According to r²SCAN+rVV10, I4/mcm Zr2Si(101) on Pmn21 Te2SO7(010) (remark: this method failed a lab check: work of separation) has an ideal work of separation of 1.13 J/m2.

According to r²SCAN+rVV10 with dielectric-dependent hybrid r²SCAN band edges, F-43m ZnTe(100) on F-43m CdS(100), fit 2 (remark: this method missed its lab check) has an Ec(ZnTe) - Ec(CdS) of 1.20 eV.

At the DFT (r2SCAN) level, Ru2B3 on 4H-SiC (000-1) shows an interfacial energy γ of 1.00 J/m2.

At the HSE06 with spin–orbit coupling level, the AlxGa1−xN (x = 0.4375)/InxAl1−xN (x = 0.125) heterojunction, coherently strained to (0001)-oriented GaN (remark: this method failed a lab check: barrier for holes) shows an Ev(Al0.4375Ga0.5625N) - Ev(In0.125Al0.875N) of 0.200 eV.

At the r²SCAN+rVV10 with HSE06 band edges level, the Sr3BiN (110) (Pm-3m)/ZrO2 (110) (Fm-3m) heterointerface shows an Ev(Sr3BiN) - Ev(ZrO2) of 4.29 eV and an Ec(Sr3BiN) - Ec(ZrO2) of 0.02 eV.

According to r²SCAN+rVV10, a Cu (111)/B-type pentoxide-structured Ta2O5 (100) stack has an interlayer distance at the interface of 2.02 Å.

According to DFT (r2SCAN), NiSi on Si (110), with Sc segregated at the interface has an interfacial energy γ of 0.74 J/m2.

According to r²SCAN+rVV10, a-SiO2 on a 3C-SiC (001) substrate, slab 3 of 3 (remark: an idealized interface; not checked against measurements) has a relaxed-ion inverse interface capacitance of 7.0 m²/F and an extra SiO₂-equivalent thickness with electronic and lattice screening of 2.4 Å.

According to r²SCAN+rVV10 with HSE06 band edges, the HfSiS/1L-MoTe2 junction (remark: this method failed a lab check: a barrier's change between two contacts, against spectra) has a barrier height ΦBn of 1.001 eV and a barrier height ΦBp of 0.375 eV.

At the r²SCAN+rVV10 level, a Li (110)/anti-rutile-structured Ti2N (111) stack shows an ideal work of separation of 1.66 J/m2, a work of adhesion (lesser of the work of separation and twice the metal surface energy) of 1.10 J/m2, a wetting angle θ of 0 deg and an interlayer distance at the interface of 2.09 Å.

According to r²SCAN with HSE06 band edges, ErH2 on 6H-SiC (000-1) (remark: this method failed its lab check; 4f levels left out) has a barrier height ΦBn of 1.57 eV and a barrier height ΦBp of 1.34 eV.

According to r²SCAN+rVV10 with HSE06 band edges, I4/mmm BaO2(001) on R-3m SnSb2Te4(0001) has an Ev(BaO2) - Ev(SnSb2Te4) of -1.00 eV and an Ec(BaO2) - Ec(SnSb2Te4) of 2.64 eV.

According to HSE06 with spin–orbit coupling, the HgxCd1−xSe (x = 0.625)/Hg0.1875Zn0.8125S0.0625Te0.9375 heterojunction, coherently strained to (001)-oriented Zn0.1875Cd0.8125Se has an Ec(Hg0.1875Zn0.8125S0.0625Te0.9375) - Ec(Hg0.625Cd0.375Se) of 1.560 eV, an Ev(Hg0.625Cd0.375Se) - Ev(Hg0.1875Zn0.8125S0.0625Te0.9375) of -0.418 eV, a calculated Eg(Hg0.625Cd0.375Se) of 0.265 eV and a calculated Eg(Hg0.1875Zn0.8125S0.0625Te0.9375) of 1.407 eV.

According to r²SCAN with HSE06 band edges, PdSb2 on Si(001) (remark: this method failed its lab check) has a barrier height ΦBn of 0.60 eV and a barrier height ΦBp of 0.52 eV.

At the r²SCAN+rVV10 level, a Be (0001)/ZrO2 (101) (tetragonal zirconia type) stack (remark: this method failed its lab check) shows an ideal work of separation of 1.30 J/m2, a work of adhesion (lesser of the work of separation and twice the metal surface energy) of 1.30 J/m2 and a wetting angle θ of 110 deg.

According to DFT (r2SCAN), a crystalline Cu3Mo gate on a-ZrO2, with 7 O/nm² at the interface (remark: a learned potential made the glass; this method failed its lab check) has an effective work function of 4.598 eV.